First-principles data

LDA run on Ag₂Cu₅ (I4/mmm) (remark: doubtful: it includes the strain energy of another functional's geometry) finished: formation energy = 0.08 eV per atom
PBEsol run on Cu₄P₃Se₄ (P-1) finished: formation energy = -0.14 eV per atom
LDA run on AgIrS2 (P-3m1) (remark: doubtful: it relaxed to a cell whose proportions differ from the given one's by over 8%) finished: formation energy = -0.28 eV per atom
PBEsol run on AgCo₂Cu₂ (I4mm) finished: formation energy = 0.16 eV per atom
PBEsol run on Al₃Ga₄N₄P₃ (Imm2) finished: formation energy = -0.49 eV per atom
PBEsol run on HfNiSi₄Ti₂ (Pm) finished: formation energy = -0.63 eV per atom
PET-OMat-S (machine-learned potential) run on MnFe7 (Im-3m) finished: formation energy = 0.03 eV per atom
RPA@r²SCAN run on GeTa (Immm) finished: formation energy = -0.27 eV per atom
TM run on BiCuInNi₃ (P3m1) (remark: doubtful: it includes the strain energy of another functional's geometry) finished: formation energy = 0.03 eV per atom
HSE06 run on Li4HF3 (Pm-3m) finished: formation energy = -2.41 eV per atom
RPA@r²SCAN run on AlNaS₄Si (I-4) finished: formation energy = -1.26 eV per atom
PBEsol run on CrCsTe₂ (R3m) finished: formation energy = -0.49 eV per atom
PET-OMAD-S+D3(BJ) (machine-learned potential) run on In3GaTeSe3 (Pm), Pm order with 33% unlike pairs finished: formation energy = -0.36 eV per atom
RPA@PBEsol run on Fe2S3N (Cc) (remark: doubtful: it includes the strain energy of another functional's geometry) finished: formation energy = -0.24 eV per atom
r²SCAN+rVV10 run on C₆H₂I₂N₂O (P2₁2₁2₁) (remark: doubtful: it includes the strain energy of another functional's geometry) finished: formation energy = 0.15 eV per atom
PBEsol run on Mo₆Nb₃TaW₂ (Immm) finished: formation energy = -0.09 eV per atom
PBEsol run on AgGaOS (Pc), P1 configuration, 50% heteroatomic pairs finished: formation energy = -0.84 eV per atom
PBEsol run on In7Sn2 (P-31m) finished: formation energy = 0.01 eV per atom
rev-vdW-DF2 run on S₇Sn₃TeV (P3m1) finished: formation energy = -0.49 eV per atom
LDA run on C₁₆H₂₂Br₆F₂N₂Pb (P-1) finished: formation energy = -0.37 eV per atom
rVV10 run on Nb2WReS8 (Amm2) finished: formation energy = -0.97 eV per atom
PBEsol+D3 run on NaSeO2F (P21/m) (remark: doubtful: it includes the strain energy of another functional's geometry) finished: formation energy = -1.53 eV per atom
PBEsol run on C₂InLa₆Sb (Fm-3m) finished: formation energy = -0.47 eV per atom
r2SCAN run on Ag₂P₄Sr₃Zn₂ (P-3m1) finished: formation energy = -0.83 eV per atom